Simulation summary

Formula; Space group; System; Method; Remark; Result
MoSi₂ (molybdenum disilicide); I4/mmm; unsupported 1.19-nm-thick nanosheet with (101) faces, made, atomic layers: 12, termination: Si on Mo (both surfaces), as-cut outer layer spacing: 0.99 Å, adsorbate: N (ordered, top surface), coverage: 7.4 atoms/nm²; RPBE on rescaled r2SCAN geometries; "not checked against measurements; partly reconstructed from the ideal cut"; adsorption energy per N atom relative to ½ N₂ (negative = bound, no ZPE) -0.08 eV
m-zirconium oxide; -; F dopant on an O site neighboring a La dopant on a Zr site (FO–LaZr), charge +1, spin 1/2, on the O site with 3 Zr at a mean 2.09 Å, about C1 symmetry, nucleus: O with 2 Zr at 2.06 to 2.12 Å, 1 O at 2.10 Å and 1 La at 2.36 Å, with the most spin; r2SCAN on HSE06 geometries; a lower, rearranged state exists; "¹⁷O quadrupole coupling constant -7.34 MHz; net unpaired spin inside the atomic Voronoi polyhedron 0.459 electrons"
amorphous Ga-Zn-O with Ga:Zn = 5:1; -; "O atom (neighbours Ga at 1.87 Å (which has 4 O), Ga at 1.92 Å (4 O), Ga at 1.92 Å (4 O); 2.08 Å from the defect) at an O vacancy (charge +2; the missing O was bonded to 4 Ga; nearest metals Ga at 2.0 Å, Ga at 2.1 Å, Ga at 2.3 Å, Ga at 2.4 Å and Ga at 3.6 Å)"; r2SCAN ΔSCF; "not checked against measurements; a learned potential made the glass; without the cell's charged background, about 0.2 eV higher per unit of positive charge"; XPS chemical shift ΔEb of the O 1s level relative to its mean in the defect-free film 0.84 eV
F-transfer step from adsorbed BHF₂ to the Ir(100) surface, BHF₂* → BHF* + F*; -; -; RPBE//rev-vdW-DF2; "the path may rise further; only an estimate, as no saddle converged; a reactant or product has no intact minimum; further bonds break past the saddle"; apparent activation energy relative to the gas-phase reactant 0.10 eV
GaAs (gallium(III) arsenide); -; As antisite on the Ga site neighboring a Te dopant on an As site (AsGa–TeAs), lowest-energy structure taken separately for each charge; DFT-HSE06; -; "relaxation volume in charge state 0 18.2 Å^3; rate of change of formation energy with (001) in-plane biaxial tensile strain at charge 0 -94 meV/%; rate of change of the formation energy with uniaxial-stress tensile strain along [110], q = 0, lowest value over orientations -48 meV/%; dE_f/dε for uniaxial stress ∥ [110] (ε > 0 in tension, q = 0, max. over orientations) -44 meV/%"
Nb (niobium metal); Im-3m; La substitutional (LaNb); DFT-r2SCAN; -; "La Bader charge 0.17 e; local magnetic moment on La 0 μB; trace of the relaxation volume tensor 8.8 Å^3; shortest lanthanum-niobium distance 2.95 angstrom"
unsupported (101) nanosheet comprising 8 cationic layers of orthorhombic Pca21-HfO₂; -; polar direction [001], 1×2 periodicity, adsorbed F⁻ (positive face) and F substituting for lattice O (negative face), each at 3 per 73 Å² cell; r2SCAN+rVV10; "not checked against measurements; the bare film is only metastable"; ΔIP vs. bare film (bulk VBM reference, mean of both surfaces) 1.00 eV
Zn at the Σ19 (331)[1-10] symmetric tilt grain boundary in fcc Cu; -; substituting for Cu 2.3 Å from the boundary plane, one solute atom per 1.11 nm²; DFT-r2SCAN; this method missed its lab check; impurity segregation energy with respect to the substitutional position in bulk Cu (negative = attractive) -0.08 eV
hydroxylated α-Al2O3(0001), with 15.3 bridging OH per nm²; -; "reaction O-AlMe(OiPr)* + O3 → O-Al(OiPr)(CH2-OOOH)* (oxidant's insertion; following O-H* + AlMe2(OiPr) → O-AlMe(OiPr)* + CH4; the grafted Al is bonded to one O and one OH of the surface), 1.37 nm² cell"; HSE06-D3(BJ)//r2SCAN+rVV10; "not checked against measurements; other bonds change too"; reaction energy ΔE, separated reactants → product -4.95 eV
short-circuited Pd(001)/PbZr₀.₅Ti₀.₅O₃(001)/Pd(001) capacitor with a tetragonal P4mm film; -; 17 cation planes, (Zr,Ti)O₂ outer planes, ordered alloy, electrodes of fcc Pd strained to the film lattice, abrupt interfaces and one polar domain; RPBE on r2SCAN+rVV10 geometries; "the same calculation in HSE06 missed its lab check; sensitive to spin"; "electron barrier height for polarization directed away from the interface 1.52 eV; electron SBH at the interface on the head side of the polarization vector 0.40 eV; hole SBH at the interface on the tail side of the polarization vector 0.99 eV; depth of the valence-band maximum below the electrode Fermi level (P toward the interface) 2.10 eV"
(101) surface of α-cristobalite SiO₂ with 4.9 Q³ silanols per nm²; -; reaction O-H* + SiF4 → O-SiF3* + HF (first ligand exchange), in-plane supercell area of 1.63 nm²; r2SCAN+rVV10; charges from the smooth valence density; "net charge on the reacting Si atom from Bader analysis of the transition state 3.30 e; net charge on the reacting F atom from Bader analysis of the transition state -0.82 e"
gas-phase ion-pair formation e⁻ + LaCl2(NHtBu) → LaCl2⁻ + NHtBu⁺ (rearranged) + e⁻; -; -; PBE0-D3(BJ)//ωB97X-D3(BJ); not checked against measurements; thermodynamic energy threshold E_thr at 0 K 7.70 eV
amorphous In-Ga-O with In:Ga = 1:1; -; "O atom (bonded to 1 In and 2 Ga; 2.89 Å from the defect) at interstitial H (charge -1; as a hydroxyl; nearest metals Ga at 2.4 Å, Ga at 2.6 Å, Ga at 2.6 Å, In at 2.7 Å and In at 3.4 Å)"; HSE06 on r2SCAN geometries; "such values missed their lab check; a learned potential made the glass; metals trap two of the electrons, and in HSE06 such forms are almost never as stable as charge +1; the sign means little, as η is near 1"; C_Q (e²qQ/h) of ¹⁷O 3.29 MHz
beta-silicon nitride; -; P dopant on a Si site (PSi), q = -3, P relaxed off-site to a vacancy–interstitial-like geometry, no electron–phonon scattering, defect density 1e20 cm⁻³, isotropic average; HSE06 (partly with r2SCAN force constants) + T-matrix and Boltzmann transport; "the same calculation in r2SCAN missed its lab check on dopants that give free carriers; the defect's scattering is probably a little low; may not be converged in the phonon mesh; this method makes the pure crystal's conductivity far too high"; Δ(1/κ) at 300 K 7.2 m K/kW
the reaction SiH3CH3* → CH3* + SiH3* on Si-terminated NiSi2(111) precovered with 9.5 Cl per nm²; -; 1.15 nm² cell; harmonic transition-state theory on r2SCAN+rVV10//rev-vdW-DF2; "the same calculation in rev-vdW-DF2 missed its lab check on clean surfaces' barriers; the barrier may be too high, as the path starts above the reactants' lowest state; the surface itself rearranges; the layer rearranges into a higher form than its reference, and a lower one may exist"; log10 of the reactive sticking probability at 300 °C, assuming no blocking by the layer -31.4
aqueous cleavage of the Zn-O bond of Zn(OH)(H2O)2-OZn(OH)(H2O)2 (a cluster model of an oxide of In, Ga, Zn or Sn, such as IGZO or ITO) by acid hydrolysis with H3O⁺; -; 3 extra explicit H2O, [etchant] = 1 M, hydrolysis pathway; PBE0-D3(BJ)/SMD//B3LYP-D4; "this method missed its lab check; the metal has fewer neighbors than in many solids, so may react far more easily than its film; the metal may hold too few waters; ωB97M-V's barriers on metals are below measured ones; forms with a further bridge, which can be much lower, were left out"; "overall free-energy barrier ΔG‡ (25 °C, largest climb from the reactants or any earlier minimum) 36.3 kJ mol⁻¹; common logarithm of the transition-state theory (TST) rate per bond per second in 1 molar etchant at 25 °C 6.4"
ZnInGaO₄ (indium gallium zinc oxide); R3m; Ce dopant on a Zn site (CeZn), orientationally averaged, ordered configuration, 1×10²⁰ cm⁻³ defects in the +2 charge state, without scattering by free carriers; HSE06 (partly with r2SCAN force constants) + T-matrix and Boltzmann transport; "the same calculation in r2SCAN missed its lab check on dopants that give free carriers; the defect's scattering is probably a little low; the real, disordered material conducts heat much less well"; "κph at T = 200 K 22.3 W/(m K); κph at T = 400 K 11.6 W/(m K); κph at T = 600 K 8.03 W/(m K)"
zinc substituting for hafnium near the interface of amorphous HfO₂ on amorphous In₃GaZn₂O₈; -; site 1.7 Å deep on the a-HfO₂ side of interface 2, coordinated by 6 O, EF = E_VBM(a-In₃GaZn₂O₈), μ_Zn and μ_Hf from bulk hcp Zn and hcp Hf; DFT-HSE06; "one site in one model; not converged with the cell's size; a hybrid's energy for a metal is a doubtful reference; not checked against measurements"; "formation energy for a defect charge of +2 6.30 eV; formation energy for a defect charge of -2 12.33 eV"
amorphous In-Zn oxide (In:Zn = 1:1); -; "Zn atom (bonded to 4 O; 3.63 Å from the defect) at an O vacancy holding one H (charge +1; as H on metal; the missing O was bonded to 1 In and 2 Zn; nearest metals Zn at 1.7 Å, Zn at 1.9 Å, In at 2.2 Å, Zn at 3.3 Å and Zn at 3.5 Å)"; DFT-r2SCAN; "not checked against measurements; a learned potential made the glass; without the cell's charged background, about 0.2 eV higher per unit of positive charge; with the core hole its sign may differ"; "initial-state Zn 1s binding energy relative to the average for zinc in the defect-free film 0.01 eV; initial-state Zn 1s core-level binding energy shift relative to the same atom in the defect-free structure -0.03 eV"
2H-molybdenum diselenide; P6₃/mmc; Te dopant on a Se site (TeSe), dopant-favourable growth limit, (Δμ_Te, Δμ_Se) = (-0.35, -1.03) eV with respect to the elements; r2SCAN+rVV10 with HSE06 band edges; not checked against measurements; "formation energy at the VBM for charge state 0 0.10 eV; formation energy for EF in the middle of the band gap 0.10 eV"
Nb₃Al (triniobium aluminide); Pm-3n; isolated [110] nanowire with a diameter of 0.46 nm, made, 7 atoms per unit cell, composition Al₂Nb₅, T = 300 K, transport along the wire axis; PBEsol on rescaled r2SCAN geometries; not checked against measurements; "ballistic electrical conductance for a chemical potential shift of -0.2 eV 0.725 G₀; ballistic electrical conductance for a chemical potential shift of -0.1 eV 1.23 G₀; ballistic electrical conductance for a chemical potential shift of +0.1 eV 0.968 G₀; ballistic electrical conductance for a chemical potential shift of +0.2 eV 0.680 G₀"
transition state of the gas-phase protolysis Ni(CH2CHCH2)Cp + CH3SH → Ni(CH2CHCH2)(CH3S) + CpH; -; reaction path with 2S+1 = 1; ωB97X-D3(BJ); -; "r(H–C) for the bond being formed 1.32 angstrom; H–C Mayer bond order (forming bond) 0.50"
HCOOH* → HCO* + OH* step on acac-precovered Rh(111) (1.9 acac nm⁻²); -; 1.57 nm² cell, acac: acetylacetonate; harmonic transition-state theory on rev-vdW-DF2; "this method missed its lab check on clean surfaces' barriers; any barrier to entering the layer is left out"; log10 of the reactive sticking probability at 300 °C, assuming no blocking by the layer -1.0
Al(CH3)3 adsorbed on Ru(0001) precovered with 2.5 acac per nm²; -; 1.59 nm² cell, acac: acetylacetonate; rev-vdW-DF2; "this method missed its lab check on clean surfaces; an adsorbed state may be short-lived"; adsorbate binding energy (negative = attractive) -1.04 eV
amorphous In-Zn-O with In:Zn = 2:1; -; "O atom (neighbours Zn at 1.91 Å (which has 5 O), Zn at 1.92 Å (4 O), In at 2.24 Å (4 O); 3.1 Å from the defect) at an O vacancy (charge 0; the missing O was bonded to 3 In; nearest metals In at 1.3 Å, In at 1.7 Å, In at 3.4 Å, Zn at 3.5 Å and In at 3.5 Å), spectral broadening 1 eV, measured ZnO peak used as the energy calibration standard"; LAK with a full core hole on r2SCAN geometries; "not checked against measurements; a learned potential made the glass; the structure isn't a minimum in HSE06; it may ionize in a larger cell; includes a lasting rearrangement of the glass"; "peak absorption cross section at the oxygen K edge (1st peak out of 3) 0.72 Mb; peak absorption cross section at the oxygen K edge (2nd peak out of 3) 0.90 Mb; σ_peak (O K-edge XAS, peak 3 of 3) 0.61 Mb"
hydrogen-passivated Si(100)-2×1 surface with a single H on every dimer atom; -; "surface Si atom (bonded to 3 Si, and to Cu of the adsorbate; 0.1 Å below the adsorbate-free surface's top heavy atom) beside the adsorbed product of the step Si-H* + Cu(acac)2 → Si-Cu(acac)* + Hacac, 0.85 nm⁻² coverage"; r2SCAN on r2SCAN+rVV10 geometries; the product may have lower forms; "ground-state Bader charge of Si 0.10 e; Bader charge on Si in the core-hole state, including the charge of the hole -1.11 e; ground-state spin moment on the silicon atom 0.16 μB; m_spin at the Si site (core hole present) 0.12 μB"
Ge(100)-(2×1), with one Cl on each dimer atom; -; band of the Ge-Cl stretch of Cl bonded to Ge (8 modes per cell), 1.3 nm² cell; r2SCAN+rVV10; -; "mean bond distance of the stretching bonds 2.152 angstrom; longitudinal Cartesian force constant between the bonded atoms 13.6 eV/Å²"
Al(CH₃)₃* → Al(CH₃)₂* + CH₃* on acac-precovered (2.5 nm⁻²) Al/Sc-terminated Al₃Sc(111); -; 2.03 nm² cell, acac: acetylacetonate; harmonic transition-state theory on r2SCAN+rVV10//rev-vdW-DF2; "the same calculation in rev-vdW-DF2 missed its lab check on clean surfaces' barriers; the layer rearranges into a higher form than its reference, and a lower one may exist"; "log10 of the rate constant of the forward reaction in s⁻¹ at 200 °C 6.5; log10 of the rate constant of the forward reaction in s⁻¹ at 300 °C 7.6; log10 of the rate constant of the forward reaction in s⁻¹ at 400 °C 8.3; log10 of the reverse rate constant in s⁻¹ at 300 °C, per site at unit coverages 4.4; log10 of the reactive sticking probability at 300 °C, assuming no blocking by the layer -3.5"
an N dangling bond (backed by two Ga and one Al) near the interface of Si3N4 on the polar faces of Al0.25Ga0.75N; -; 0.8 Å into the Al0.25Ga0.75N from interface 2, the N face, (000-1), of Al0.25Ga0.75N against Si3N4, total charge 0, reaction: N-H + H′2 → N-H′ + HH′; HISS; "one path at one site in one model; not checked against measurements"; reaction energy, ΔE 0.00 eV
short-circuited Ru(0001)/wurtzite AlN(0001)/Ru(0001) capacitor; -; 8 cation planes thick, hcp Ru strained to fit the film, abrupt single-domain model, with 1/3 H added for each outermost cation at its top interface, polarized away from the top interface; PBEsol on r2SCAN+rVV10 geometries; "the same calculation in HSE06 missed its lab check; sensitive to the k-mesh"; "electron barrier height for polarization directed away from the interface 2.57 eV; electron SBH at the interface on the head side of the polarization vector 2.72 eV; hole SBH at the interface on the tail side of the polarization vector 1.66 eV; depth of the valence-band maximum below the electrode Fermi level (P toward the interface) 1.51 eV"
WN; Pm-3m; Sn on N's site; RPBE on r2SCAN geometries; not checked against measurements; E_sol(Sn) vs. bulk Sn and N₂ 5.68 eV
bare W(110); -; "C atom (bonded to H and 2 C, and to 2 W of the surface; C-C 1.46 to 1.47 Å, C-surface W 2.43 to 2.45 Å; one of 2 alike) of intact adsorbed PhSH, coverage 0.88 per nm²"; RPBE ΔSCF on r2SCAN+rVV10 geometries; "not checked against measurements; at best metastable, as a reacted form is lower"; core-level C 1s binding-energy shift (relative to C bonded to H and 2 C in gaseous PhSH, which has several such atoms, after adding the adsorbate-free surface's work function) -0.74 eV